Simulation summary

| Compound | Symmetry | System | Functional | Remark | Result |
|---|---|---|---|---|---|
| MnZnF4 | C2/c | - | r2SCAN meta-GGA | - | shortest distance from Zn to another atom 1.960 Å |
| Au6InSn | Cmmm | strained +0.75% in shear between [100] and [010] | AM05 | - | density of states within about 0.2 eV of the Fermi level 0.371 states/eV per atom |
| BaAgCuPb2 | P4/nmm | - | PET-MAD-S 1.6 (machine-learned potential) | without LO-TO splitting | highest zone-center phonon 152 cm-1 |
| Ga3VO7 | R3m | - | SCAN | - | calculated band gap 3.82 eV |
| La4Al2O | I4/mmm | in the unit cell of La4In2O | MACE-MPA-0 (machine-learned potential) | - | shear modulus (Hill average) 22.43 GPa; Young's modulus (Hill average) 57.22 GPa; elastic constant C11 86.51 GPa; elastic constant C12 31.38 GPa; elastic constant C13 24.08 GPa; elastic constant C33 59.17 GPa |
| MgHgZn4Te6 | P3m1 | - | DFT-LDA | - | hole mass (harmonic mean over directions) 0.223 m_e |
| Pd4Co5 | I4/mmm | without spin polarization | DFT-LDA | - | density of states within about 0.2 eV of the Fermi level 2.819 states/eV per atom |
| K2SrCd2Te4 | C2/m | - | DFT (PBEsol) | - | electron effective mass 0.18 m_e |